Simulation summary

Lu2Pd2Pb (P4/mbm)
functional: r²SCAN
ΔEf: -0.86 eV per atom

chalcopyrite MgSnP2
functional: r2SCAN+rVV10
atomic volume: 24.8 A^3/atom

In(OH)F2 (Pnma)
functional: r2SCAN+rVV10
ρ_calc: 4.96 g/cm^3
ΔE vs. competing phases: -5 meV atom⁻¹
cohesive energy Ec: 4.10 eV per atom

LiFeP (P4/nmm), element: Fe
functional: r2SCAN+rVV10
span of ⁵⁷Fe chemical isomer shifts among the iron sites: 0.00 mm/s
ΔEQ(⁵⁷Fe): 0.41 mm/s